First-principles data

When BaPbHf2O6 in P4/mmm is calculated with r2SCAN, the atomic volume is 14 A^3/atom.
We ran PBEsol on Au₂AgCu in #225 (cell parameters taken from Pt₂AgCu) and found that its density of electronic states g(E) within roughly 0.2 eV on either side of the Fermi level is 0.263 states/eV per atom and its mean carrier speed at the Fermi energy is 13.05 10⁵ m/s.
We ran PBEsol on CoNiB₂ in #11 (-1.6% uniaxial deformation along [001]) and found that its energy relative to the unstrained structure is 2.162 meV atom⁻¹ and its uniaxial normal stress (compression negative) is -5.651 GPa.
We ran GLLB-SC on GaAlN₂ in #166 (biaxial ε_∥ = -2%, (0001) plane) and found that its calculated energy gap is 4.4 eV.
When Mn₂IrCoGe₂ in #187 (biaxial ε_∥ = -1%, (0001) plane) is calculated with MACE-MPA-0 (machine-learned potential), the atomic volume is 13 A^3/atom.
We ran PBEsol on NaAgHgTe₂ in #115 and found that its lowest ω_opt(Γ) (< 0 if imaginary) is 32.07 1/cm.
We ran PBE on InGa₃O₆ in #8 (-2% uniaxial deformation along [001]) and found that its energy relative to the unstrained structure is 1.680 meV atom⁻¹ and its uniaxial normal stress (compression negative) is -2.250 GPa.
We ran PBEsol on Hf3CN in R3m and found that its atomic volume is 14 A^3/atom.
When V₆SnSb in #200 is calculated with PET-OMat-S (machine-learned potential), the Hill shear modulus is 46.83 GPa, the aggregate Young's modulus Y (VRH) is 127.5 GPa, the elastic stiffness coefficient c11 is 226.2 GPa, the elastic stiffness coefficient c12 is 116.7 GPa and the elastic stiffness coefficient c44 is 42.18 GPa.
We ran PBE on wurtzite AlAs in #186 (biaxial ε_∥ = -2%, (101̄0) plane) and found that its energy relative to the unstrained structure is 8.507 meV atom⁻¹ and its mean biaxial stress (tension positive) is -2.926 GPa.
When Sc2ZrN2S2 in P-6m2 is calculated with PBE, the formation energy is -1.4 eV atom⁻¹.
When Au3In3Sb2 in Pmm2 is calculated with MACE-MPA-0 (machine-learned potential), the bulk elastic modulus is 52 GPa.